Calculations on the fluorine–vacancy complex (Fᵢ–V_Ca) in α-CaF₂ (charge -1, C3v symmetry, local vibrational mode: the only one, mainly a stretch of F-F) with PBEsol at r2SCAN's lattice (remark: the structure may be metastable in r2SCAN) yield a harmonic wavenumber ν̃ of 890 cm^-1.

With LAK on r2SCAN geometries, we obtain for an O atom (bonded to 4 In; 3.36 Å from the defect) at an O vacancy (charge +2; the missing O was bonded to 3 In and 1 Ga; nearest metals Ga at 2.0 Å, In at 2.3 Å, In at 2.4 Å, In at 2.9 Å and In at 3.5 Å) in a-In–Ga–Zn–O with cation ratio In:Ga:Zn = 10:1:1 (remark: such values missed their lab check; a learned potential made the glass; includes a lasting rearrangement of the glass) a ¹⁷O quadrupolar coupling constant C_Q of -2.84 MHz.